First-principles data

cubic Ti-Cr-Ir-Al compound TiCrIrAl (space group F$\bar{4}$3m) by r2SCAN -> electrons per atom (filled shells, Ti 3d) 2.9, band centre from the Fermi level (filled shells, Ti 3d) -2.71 eV, electrons per atom (filled shells, Cr 3d) 5.2, band centre from the Fermi level (filled shells, Cr 3d) -2.31 eV, electrons per atom (filled shells, Ir 5d) 8.0, band centre from the Fermi level (filled shells, Ir 5d) -3.94 eV
orthorhombic BiWO$_{4}$ (bismuth tungsten oxide) (space group Cmcm) by r²SCAN+U -> electrons per atom (filled shells, O 2p) 4.9, band centre from the Fermi level (filled shells, O 2p) -5.52 eV
rhombohedral Hf$_{6}$InN (hafnium indium nitride) (space group R$\bar{3}$) by r2SCAN -> electrons per atom (filled shells, N 2p) 4.1, band centre from the Fermi level (filled shells, N 2p) -5.40 eV
hexagonal Y-Mg-Pd-Pt compound Y$_{3}$Mg$_{3}$PdPt$_{2}$ (space group P$\bar{6}$2m) by r2SCAN -> electrons per atom (filled shells, Y 4d) 2.2, band centre from the Fermi level (filled shells, Y 4d) -2.38 eV, electrons per atom (filled shells, Pd 4d) 9.6, band centre from the Fermi level (filled shells, Pd 4d) -3.47 eV, electrons per atom (filled shells, Pt 5d) 9.1, band centre from the Fermi level (filled shells, Pt 5d) -3.54 eV
TiNbO4 (space group I41md) by r²SCAN+U -> electrons per atom (filled shells, Ti 3d) 2.1, band centre from the valence band top (filled shells, Ti 3d) -3.33 eV, electrons per atom (filled shells, Nb 4d) 2.5, band centre from the valence band top (filled shells, Nb 4d) -6.18 eV, electrons per atom (filled shells, O 2p) 4.9, band centre from the valence band top (filled shells, O 2p) -4.83 eV
tetragonal LaNi$_{2}$GeP (space group I4mm) by r2SCAN -> electrons per atom (filled shells, Ge 4s) 1.4, band centre from the Fermi level (filled shells, Ge 4s) -9.10 eV, electrons per atom (filled shells, Ge 4p) 2.9, band centre from the Fermi level (filled shells, Ge 4p) -3.42 eV, electrons per atom (filled shells, P 3p) 3.7, band centre from the Fermi level (filled shells, P 3p) -4.38 eV
orthorhombic Ba$_{2}$BiMnS$_{5}$ (barium bismuth manganese sulfide) (space group Cmc2$_{1}$) by r²SCAN+rVV10 -> electrons per atom (filled shells, Ba 5p) 6.0, band centre from the valence band top (filled shells, Ba 5p) -12.05 eV, electrons per atom (filled shells, Bi 6s) 1.9, band centre from the valence band top (filled shells, Bi 6s) -9.89 eV, electrons per atom (filled shells, Bi 6p) 2.2, electrons per atom (filled shells, Mn 3d) 5.4
monoclinic CsIBr$_{4}$ (space group C2/c) by r²SCAN+rVV10 -> electrons per atom (filled shells, Cs 5p) 6.0, band centre from the valence band top (filled shells, Cs 5p) -6.68 eV, electrons per atom (filled shells, I 5p) 4.2, electrons per atom (filled shells, Br 4p) 5.4, band centre from the valence band top (filled shells, Br 4p) -1.38 eV
orthorhombic ScCr$_{6}$Ge$_{6}$ (scandium chromium germanide) (space group Amm2) by r2SCAN -> electrons per atom (filled shells, Ge 4p) 2.9, band centre from the Fermi level (filled shells, Ge 4p) -3.56 eV
tetragonal Zr-Ni-Os-Bi compound Zr$_{2}$NiOsBi$_{2}$ (space group I$\bar{4}$2d) by r2SCAN -> electrons per atom (filled shells, Bi 6s) 1.6, band centre from the valence band top (filled shells, Bi 6s) -11.55 eV, electrons per atom (filled shells, Bi 6p) 3.6, band centre from the valence band top (filled shells, Bi 6p) -3.46 eV
orthorhombic Ba-Pt-Ga compound BaPtGa$_{3}$ (space group Cmcm) by r2SCAN -> electrons per atom (filled shells, Ba 5p) 5.9, band centre from the Fermi level (filled shells, Ba 5p) -13.16 eV, electrons per atom (filled shells, Pt 5d) 9.1, band centre from the Fermi level (filled shells, Pt 5d) -3.27 eV, electrons per atom (filled shells, Ga 4s) 1.2, band centre from the Fermi level (filled shells, Ga 4s) -6.05 eV
monoclinic Na$_{2}$UTiN$_{4}$ (sodium uranium titanium nitride) (space group P2/m) by r2SCAN -> electrons per atom (filled shells, N 2p) 4.0, band centre from the valence band top (filled shells, N 2p) -2.60 eV
triclinic C$_{16}$H$_{16}$ClNO$_{2}$S (space group P$\bar{1}$) by r²SCAN+rVV10 -> electrons per atom (filled shells, C 2p) 2.9, band centre from the valence band top (filled shells, C 2p) -5.00 eV, electrons per atom (filled shells, H 1s) 0.7, band centre from the valence band top (filled shells, H 1s) -5.81 eV, electrons per atom (filled shells, O 2p) 4.8, band centre from the valence band top (filled shells, O 2p) -3.60 eV
CaLaRh2Al (space group Imm2) by r2SCAN -> electrons per atom (filled shells, La 5d) 2.2, band centre from the Fermi level (filled shells, La 5d) -2.22 eV, electrons per atom (filled shells, La 4f) 0.2, band centre from the Fermi level (filled shells, La 4f) -1.73 eV, electrons per atom (filled shells, Rh 4d) 8.6, band centre from the Fermi level (filled shells, Rh 4d) -2.27 eV
La6AuAl2 (space group P-62m) by r2SCAN -> electrons per atom (filled shells, Al 3p) 2.0, band centre from the Fermi level (filled shells, Al 3p) -1.19 eV
Cs2Sc2TiSe6 (space group C2/m) by r²SCAN+rVV10 -> electrons per atom (filled shells, Cs 5p) 6.0, band centre from the valence band top (filled shells, Cs 5p) -8.89 eV, electrons per atom (filled shells, Sc 3d) 1.6, electrons per atom (filled shells, Ti 3d) 2.5, band centre from the valence band top (filled shells, Ti 3d) -2.68 eV, electrons per atom (filled shells, Se 4p) 4.8